Computed values

o-HfO2 in Pca2_1, Ti_Hf–v_O pair, charge -1, spin 1/2, on the O site with 4 Hf at a mean 2.18 Å, about C1 symmetry, nucleus: Hf with 6 O at 2.05 to 2.22 Å, 3.35 Å from the atom with the most spin, mean of 2 alike / DD-PBE0 on HSE06 geometries (remark: the electron may be partly the host's own) / net spin on the atom (in its Voronoi cell): -0.012 electrons
4H-SiC, defect pair of P substituting for Si and vanadium substituting for Si, 4H polytype, charge 0, spin 1, on the quasi-cubic site of Si and the quasi-cubic site of Si, about C1 symmetry, nucleus: Si with 4 C at 1.85 to 1.90 Å, 3.09 Å from the atom with the most spin / DD-PBE0 on HSE06 geometries / net spin on the atom (in its Voronoi cell): 0.010 electrons